Formula, Space group, Functional, Result
CdPdCl6, R3, DFT (r2SCAN), ρ_calc 3.44 g/cc; energy relative to the most stable decomposition products -36 meV/atom; crystal binding energy relative to isolated atoms 2.48 eV per atom
Li₃MnScO₅, C2/m, DFT (r2SCAN), ΔEf -2.60 eV per atom